First-principles data

When 2L WSe2 (3R, AbA/BcB) (at +4% biaxial strain, sites lettered from the bottom, anions in capitals) is calculated with rev-vdW-DF2 with spin-orbit coupling (remark: not checked against measurements), the splitting of the top two valence bands at K is 77 meV and the mean electrostatic potential at the upper layer's atoms minus the lower's is -66.6 mV.
When 2L MoSe2 (3R, AbA/BcB) (under a vertical pressure of 4 GPa, sites lettered from the bottom, anions in capitals) is calculated with rev-vdW-DF2 with spin-orbit coupling (remark: not checked against measurements), the splitting of the top two valence bands at K is 114 meV and the mean electrostatic potential at the upper layer's atoms minus the lower's is -92.5 mV.
We ran rev-vdW-DF2 with spin-orbit coupling on a parallel bilayer of H-MoTe2 in AbA BcB stacking (at -1% biaxial strain, sites lettered from the bottom, anions in capitals) (remark: not checked against measurements) and found that its splitting of the top two valence bands at K is 65 meV and its mean electrostatic potential at the upper layer's atoms minus the lower's is -50.0 mV.
We ran HSE06 on r2SCAN+rVV10 geometries on 2L WS2 (3R, AbA/BcB) (under a vertical pressure of 1 GPa, sites lettered from the bottom, anions in capitals) (remark: not checked against measurements) and found that its splitting of the top two valence bands at K is 71 meV and its mean electrostatic potential at the upper layer's atoms minus the lower's is -61.7 mV.